compound, space group, theory, remark, magnetic moment [μB per atom], observed
alpha-B2O3, P3121, PBE0, -, 0.00, -
TmNiC2, No. 38, DFT (r2SCAN), 4f moments left out, 0.00, -
alpha-sodium metavanadate, -, DFT (r2SCAN), -, 0.00, -
FePd3, No. 164, DFT (r2SCAN), -, 1.05, "FePd3 (phase not stated): saturation moment per atom 1.09 μB (atomically ordered, extrapolated to 0 K and infinite field, magnetic induction)"